Calculated properties

a-InGaZnO$_4$ at a low density of 4.75 g/cm³, O atom (bonded to 1 In, 1 Ga and 2 Zn at 1.93 to 2.16 Å), quenched structure 5, no defects / r2SCAN meta-GGA (remark: such values missed their lab check; a learned potential made the glass) / ¹⁷O quadrupole coupling C_Q (eQV_zz/h): -2.71 MHz / electric field gradient asymmetry parameter: 0.60